According to r²SCAN, S on O's site in β-Ga2O3 in C2/m (charge +2, on the O site with 3 Ga at 1.84 to 1.94 Å) (remark: such values missed their lab check, which had only other elements) has a ΔEB(Ga 2p) w.r.t. perfect bulk (initial-state approx., 1 atom, 4.3 Å from defect center) of 1.09 eV.
At the r²SCAN level, Ge_{Ga}–P_{N} in wurtzite gallium nitride in P63mc (charge state +1) (remark: such values missed their lab check, which had only other elements) shows an average change in gallium 2p binding energy from its perfect-crystal value for 3 atoms 2.8 Å from the defect center (initial-state approximation) of 0.53 eV, a ΔEB(Ga 2p) w.r.t. perfect bulk (initial-state approx., 1 atom, 3.0 Å from defect center) of 0.61 eV, an average change in gallium 2p binding energy from its perfect-crystal value for 4 atoms 3.3 Å from the defect center (initial-state approximation) of 0.52 eV, an average change in gallium 2p binding energy from its perfect-crystal value for 2 atoms 3.8 Å from the defect center (initial-state approximation) of 0.46 eV and an average change in gallium 2p binding energy from its perfect-crystal value for 2 atoms 4.0 Å from the defect center (initial-state approximation) of 0.43 eV.
According to r²SCAN, V_{Ga}–H_{i} in CuAu-I ordered In0.5Ga0.5As (net charge -2 e, In/Ga ordering on alternate (001) planes, unlike the near-random real alloy) (remark: such values missed their lab check, which had only other elements; one k-point can split like atoms by about 0.3 eV) has a ΔEB(Ga 2p) w.r.t. perfect bulk (initial-state approx., 1 atom, 4.7 Å from defect center) of -0.61 eV.
According to r²SCAN, V_{As} in zinc-blende gallium arsenide in F-43m (charge state +3) (remark: such values missed their lab check, which had only other elements; one k-point can split like atoms by about 0.3 eV) has an average change in gallium 2p binding energy from its perfect-crystal value for 4 atoms 3.0 Å from the defect center (initial-state approximation) of 1.27 eV.